Crystal  Symmetry  Case  Theory  Isomer shift at Sb nuclei (InSb standard) [mm/s]  Sb quadrupole interaction eQV_zz [mm/s]  Electric field gradient Vzz at Sb [×10²¹ V/m²]  EFG asymmetry parameter η at the Sb site
La8SbP3Te4  R-3m  121Sb Mössbauer spectrum  r²SCAN+rVV10  1.13  -0.80  1.83  0.00
Bi3In12Sb  P4/mmm  121Sb Mössbauer spectrum  r²SCAN+rVV10  -2.86  -0.99  2.25  0.00
Sr2ZnSbP  Cmc21  121Sb Mössbauer spectrum  r²SCAN+rVV10  1.29  3.88  -8.85  0.68
CdSiSb2  I-42d  121Sb Mössbauer spectrum  r²SCAN+rVV10  0.42  10.34  -23.6  0.73
V2TiSb  Ama2  121Sb Mössbauer spectrum  DFT-r2SCAN  3.32  -1.13  2.57  0.58
Ca3SbP  Cmcm  121Sb Mössbauer spectrum  r²SCAN+rVV10  1.44  -4.55  10.4  0.90
SrAg2Sb2  I4/mmm  121Sb Mössbauer spectrum  r²SCAN+rVV10  -0.06  -12.04  27.5  0.00
FeSr2SbO6  P-1  121Sb Mössbauer spectrum  DFT-r2SCAN  8.13  -0.25  0.57  0.36